wurtzite ZnO (P63mc), Cu on Zn's site next to Li on Zn's site, charge 0, spin 1, about Cs symmetry, nucleus: Zn with 4 O at 1.96 to 2.01 Å, 3.3 Å from the atom with the most spin, mean of 2 alike by r2SCAN on HSE06 geometries => quadrupole coupling eQVzz/h of ⁶⁷Zn 7.58 MHz, net spin on the atom (in its Voronoi cell) 0.004 electrons